Computed values

Task: estimate the LDA result for wurtzite AlN co-doped with Ca (16.7% of cation sites) and Si (16.7% of cation sites) ((0001) growth plane, -1% biaxial strain, one quasi-random Al32Ca8Si8N48 simulation cell, free of domain walls) (remark: not checked against measurements).
Answer: 31 component of the piezoelectric stress tensor e -0.70 C/m², 15 component of the piezoelectric stress tensor e -0.48 C/m² and effective piezoelectric stress coefficient e31,f of a clamped film -1.10 C/m²

Q: What does HSE06 (partly with r2SCAN force constants) + T-matrix and Boltzmann transport give for Si on Ga's site in ZnInGaO4 (space group R3m) (ordered model, charge +1, no free-carrier scattering, 1e20 defects/cm³, averaged over directions) (remark: the same calculation in r2SCAN missed its lab check on dopants that give free carriers; the defect's scattering is probably a little low; the real, disordered material conducts heat much less well)?
A: The 200 K lattice thermal conductivity is 41.1 W m⁻¹ K⁻¹, the 400 K lattice thermal conductivity is 17.0 W m⁻¹ K⁻¹ and the 600 K lattice thermal conductivity is 10.8 W m⁻¹ K⁻¹.